DFT results

compound & symmetry & theory & remark & configurational energy relative to the ordered Cm structure containing 0% unlike pairs [meV atom⁻¹] \\
\hline
Al2InGaSe2S2 & P1 & vdW-DF-C09 & doubtful: it includes the strain energy of another functional's geometry & -4.026 \\